{"compound": "SrCaSi2P4", "space_group": "I-4", "method": "DFT-r2SCAN", "mass density [g/cc]": 2.86, "decomposition energy ΔEd (compound minus competing phases) [meV atom⁻¹]": 32, "cohesive energy [eV atom⁻¹]": 4.15}